DFT results

Within r2SCAN+rVV10 with HSE06 band edges, Ru (11-20)/monolayer MoSi<sub>2</sub>N<sub>4</sub> (remark: this method failed a lab check: a barrier's change between two contacts, against spectra) is found to have an electron barrier of 0.076 eV and a hole barrier of 2.301 eV.

Within r2SCAN+rVV10, orthorhombic Sr<sub>2</sub>Ta<sub>2</sub>O<sub>7</sub> (010) on a trigonal Se (10-10) substrate is found to have a work of separation of 0.32 J/m², a shortest distance across of 2.97 Å and an interface dipole of 0.42 eV.

Within r2SCAN with HSE06 band edges, the amorphous Al<sub>2</sub>O<sub>3</sub>/MoZr interface (remark: a learned potential made the glass; doubtful) is found to have a hole barrier of 4.592 eV.

Within r2SCAN with HSE06 band edges, a TiAl/N-terminated diamond (001) stack (remark: this method failed its lab check) is found to have an electron barrier of 3.69 eV and a hole barrier of 1.61 eV.

Within r2SCAN+rVV10, rhombohedral Al<sub>2</sub>O<sub>3</sub> (0001) on a monoclinic Y<sub>2</sub>SiO<sub>5</sub> (11-1) substrate is found to have a work of separation of 2.00 J/m², a shortest distance across of 1.73 Å and an interface dipole of 0.27 eV.

Within r2SCAN+rVV10 with HSE06 band edges, cubic HoNiSb (100) with an orthorhombic BaTiO<sub>3</sub> (100) overlayer (remark: 4f levels left out) is found to have a valence offset (film less substrate) of -3.43 eV and a conduction offset (film less substrate) of -0.33 eV.

trigonal Ti<sub>2</sub>O (0001)/rhombohedral Ga<sub>2</sub>O<sub>3</sub> (0001) was studied in r2SCAN+rVV10 with HSE06 band edges (remark: this method failed a lab check: a barrier's change between two metals on one substrate), where its electron barrier equals 0.26 eV and its hole barrier equals 4.38 eV.

Within r2SCAN+rVV10, tetragonal CoPt (001) on a monoclinic Ca<sub>3</sub>WO<sub>6</sub> (010) substrate (remark: this method failed a lab check: work of separation) is found to have a work of separation of 1.70 J/m².